Calculated properties

| Crystal | Case | Functional | Remark | ¹¹⁵In isotropic hyperfine coupling constant [MHz] | Principal hyperfine parameter Aii of ¹¹⁵In (smallest in magnitude) [MHz] | Middle eigenvalue of the In-115 hyperfine matrix (ordered by magnitude) [MHz] | Largest-magnitude eigenvalue of the In-115 hyperfine matrix [MHz] |
|---|---|---|---|---|---|---|---|
| amorphous InGaZnO₄ generated with a cooling rate of 3 K/ps | In atom (neighbours O at 2.08, 2.11, 2.17, 2.18, 2.33 and 2.51 Å; nearest metal Ga at 3.18 Å; 3.87 Å from the defect) at interstitial H (charge 0; as H on metal; nearest metals Zn at 1.7 Å, Zn at 1.8 Å, Ga at 2.9 Å, Zn at 3.4 Å and Zn at 3.5 Å) | r2SCAN | a learned potential made the glass; this method's Ga and In couplings were 30 to 70% too small in two measured radicals; the isotropic part lacks core polarization; this form is never the stable one in HSE06 | -92.2 | -90.8 | -92.4 | -93.4 |